r²SCAN predicts that Ni5ZnB2 [Immm] has a plasma frequency of 4.19 eV, an rms Fermi velocity ⟨v_F²⟩^(1/2) of 4.36 ×10⁵ m/s, a product of resistivity and mean free path of 13.6 ×10⁻¹⁶ Ω m², a minimum plasma energy ħω_p of 3.30 eV, a maximum plasma energy ħω_p of 4.76 eV and a ρ × λ (best axis) of 10.5 ×10⁻¹⁶ Ω m². r2SCAN+U gives Ce3Th2O9 [Cm] a plasma frequency of 0.37 eV, an rms Fermi velocity ⟨v_F²⟩^(1/2) of 0.29 ×10⁵ m/s, a product of resistivity and mean free path of 140 ×10⁻¹⁶ Ω m², a minimum plasma energy ħω_p of 0.08 eV, a maximum plasma energy ħω_p of 0.58 eV and a ρ × λ (best axis) of 69.0 ×10⁻¹⁶ Ω m².